Compound	Symmetry	Method	Heat of formation [eV/atom]
ordered TiS₀.₅Se₁.₅	#156	DFT (LDA)	-1.24
Sc4AlN5	R-3m	DFT-PBEsol	-1.92
ThPd2H2	P6/mmm	r2SCAN+rVV10	-0.57
Ho₃Co₂Si₃	#63	DFT-PBE	-0.76